Simulation summary

Compound	Symmetry	System	Method	Result
hexagonal Mn3N	P6_322	+1.6% biaxial strain parallel to (10-10)	DFT-LDA	electronic density of states near the Fermi level (within about 0.2 eV) 1.080 states/eV per atom; spin polarization near EF 1.66 %; largest on-site spin moment 2.551 Bohr magnetons
trigonal Pr2O3 (praseodymium sesquioxide)	P-3m1	-1.2% biaxial strain parallel to (11-20)	GGA-PBEsol	strain perpendicular to the (11-20) plane 1.167 %
cubic CoNi5S8	F-43m	+1.6% uniaxial strain parallel to [110]	r2SCAN meta-GGA	electronic density of states near the Fermi level (within about 0.4 eV) 0.550 states/eV per atom; strain energy Es 1.633 meV/atom; uniaxial stress σ (positive in tension) 2.336 GPa
tetragonal FeCo2Rh	I-4m2	at the lattice parameters of FeIr2Rh	r2SCAN meta-GGA	calculated band gap Eg 0.00 eV